- GeMgNb4Sn2 (space group No. 140): r2SCAN mean atomic volume 18.4 Å³ per atom
- (210) FeMnSiTa surface (space group No. 216), spin-restricted: r2SCAN workfunction 4.03 eV
- (20-1) As2V surface (space group No. 12): PET-MAD (on structures that it relaxed, not DFT) H2 dissociation barrier starting from the gas-phase molecule, with energies and relaxed structures from a machine-learned interatomic potential 0.42 eV, activation energy for H2* dissociation (ML potential energies and geometries) 0.48 eV
- YAg3Cl6 (space group R-3): r²SCAN+rVV10 net magnetization 0.00 μB/atom